DFT results

compound  space group  case  measured  functional  result
PbSr2Na2O5  C2/m  -  -  r2SCAN  V/N 15.0 Å³ per atom
Cd2CuLuSe4  P3m1  temperature: 300, carriers: electrons, doping: 19  -  AMSET in r²SCAN with spin-orbit coupling  S (AMSET, ne = 10¹⁹ cm⁻³, T = 300 K) -105 uV/K
Hg2OCl  C2/m  -  Hg2OCl (terlinguaite, C2/c): density 9.31 g/cm³ (X-ray)  r²SCAN+rVV10  mass per unit volume 8.55 g/cm3; energy above the convex hull of competing phases 47 meV/atom; cohesive energy Ec 1.96 eV per atom
HfK2Te3  P63/mcm  -  -  r²SCAN+rVV10  calculated minimum vertical gap between the valence and conduction bands 0.60 eV
Ga2CaP2  P63/mmc  -  -  r2SCAN  highest zone-centre vibrational wavenumber excluding the longitudinal-optical (LO) shift 333 cm-1; strongest IR peak wavenumber 302 cm-1; relative contribution of the strongest band to the total infrared intensity 62 %; integrated intensity of the strongest infrared band 1646 km/mol per formula unit; total IR intensity per unit volume 25.18 km/mol per Å³
SnNa6Sb  P-3m1  -  -  r2SCAN  mass per unit volume 2.61 g/cm3; energy above the convex hull of competing phases 34 meV/atom; cohesive energy Ec 1.90 eV per atom; electronic DOS g(EF) 0.45 per eV per atom
Th2As3S  P4mm  -  -  r2SCAN  V/N 23.4 Å³ per atom
TiPtGa  P63/mmc  -  -  r2SCAN  magnetic moment 0.00 μ_B/atom